First-principles data

Calculations on TlCl (Fm-3m) with HSE06 hybrid DFT yield a theoretical E_gap of 3.2 eV. When TlCl (cubic, Pm-3m) is measured, the band gap is 3.2 eV.
With r2SCAN meta-GGA, we obtain for SbP (R3m) a theoretical E_gap of 0.0 eV.
With r2SCAN+rVV10, we obtain for LuIn6P7S28 (I-4) a theoretical E_gap of 2.4 eV.
Calculations on SrSn2Se4 (Ama2) with r2SCAN+rVV10 yield a theoretical E_gap of 1.6 eV.
With HSE06 hybrid DFT, we obtain for Na2TlBi (Fm-3m) a theoretical E_gap of 0.3 eV.
Calculations on Cu3VTe2S2 (Cmm2) with HSE06 hybrid DFT yield a theoretical E_gap of 1.3 eV.
Calculations on Li4Zn3BeN4 (P-43m) with HSE06 hybrid DFT yield a theoretical E_gap of 2.8 eV.
Calculations on Zr5Ti9S28 (P2/m) with r2SCAN+rVV10 yield a theoretical E_gap of 0.4 eV.